Simulation summary

vdW-DF gives Sc3GaO6 (R3) (+3% biaxial strain in the (11-20) plane) (remark: doubtful) a hole mass (harmonic mean over directions) of 1.371 m_e.